Computed values

PBEsol gives trigonal Sr3Al3Ge2TaO14 (space group P321) an εs of 13.
HSE06+D3 gives rhombohedral As2O3 (space group R3m) (ε_[1-100] = -1%, uniaxial) a calculated minimum direct band gap of 4.619 eV, a hole eff. mass (directional harmonic avg.) of 1.247 m_e, a strain energy Es of 0.793 meV atom⁻¹ and a σ_uniaxial (tensile > 0) of -1.293 GPa. In experiments on unstrained As2O3 (monoclinic, P21/c), the band gap is 4.0 eV.
MACE-MPA-0 (machine-learned potential) gives RhPt5Al4 (space group P4/mmm) a ΔEf of -0.8 eV atom⁻¹.
r2SCAN gives tetragonal Zr2TaMn3 (space group P4/mmm) (ε_[001] = -0.8%, uniaxial) a total magnetic moment per atom of 0.9 μ_B/atom.